First-principles data

Q: What does HSE give for the (1 1 0) surface of Rh2FeTi3 (space group #123) (4.1 Å film)?
A: The electron work function is 4.2 eV.

Q: What does GGA-PBEsol give for a (0001) surface slab of Co2Y3 (about 12 Å thick)?
A: The electron work function is 2.6 eV.

Q: What does HISS give for the (0001) surface of Ni3Mn (space group #194) (6.1 Å film) (remark: doubtful)?
A: The electron work function is 4.2 eV.

Task: estimate the r²SCAN result for the (1 0 0) surface of In2La4O (space group #139) (9.8 Å film).
Answer: electron work function 2.6 eV

Task: estimate the r2SCAN+rVV10 result for the (1 1 0) surface of Cr5V4 (space group #139) (12.2 Å film).
Answer: electron work function 5.0 eV

Q: What does r2SCAN+rVV10 give for the (11-20) surface of AgPdV2S4 (space group #164) (4.7 Å film)?
A: The electron work function is 4.9 eV.

Task: estimate the HSE result for the (110) surface of Hf2ZnSi (space group P21/m) (8.9 Å film).
Answer: electron work function 4.0 eV

Task: estimate the HSE result for the (10-10) surface of PtCo4Ir (space group #164) (4.5 Å film).
Answer: electron work function 4.6 eV